{"compound": "V2W5", "space_group": "C2/m, #12", "system": "(001) face, 13.7 Å slab", "method": "HSE06", "work function Φ [eV]": 3.89}
{"compound": "HfNb2CN2", "space_group": "I4mm, #107", "system": "(110) face, 8.9 Å slab", "method": "PBEsol", "work function Φ [eV]": 3.03}
{"compound": "Ta8Cr", "space_group": "I4/mmm", "system": "(110) surface, 13.8 Å film", "method": "r²SCAN+rVV10", "work function Φ [eV]": 4.96}
{"compound": "RhPt2Al3", "space_group": "P4/mmm, #123", "system": "(110) face, 4.1 Å slab", "method": "v2-sregTM", "work function Φ [eV]": 4.95}
{"compound": "AgCrTe2", "space_group": "R-3m", "system": "(11-20) surface, 3.9 Å film", "method": "r2SCAN", "work function Φ [eV]": 5.25}
{"compound": "RhGaO4", "space_group": "I4_1md, #109", "system": "(110) face, 11.2 Å slab", "method": "PBEsol", "work function Φ [eV]": 7.15}
{"compound": "Ti3Ru3Ni2Al2", "space_group": "Amm2, #38", "system": "(010) face, 8.3 Å slab", "method": "HSE06", "work function Φ [eV]": 4.58}
{"compound": "Ni2CuIn2", "system": "film, in (11-20) orientation,, roughly 8 angstroms thick, using the ordered phase's crystallographic axes, outermost indium atoms replaced by tin", "method": "r2SCAN", "work function Φ [eV]": 4.58}